First-principles data

ordered Ga0.25In0.75Sb0.5As0.5 (Pmm2, no. 25)
functional: DFT (PBE)
remark: doubtful: it includes the strain energy of another functional's geometry
formation energy referenced to the Pmm2 phases of GaIn3As4 and GaIn3Sb4: 21.08 meV/atom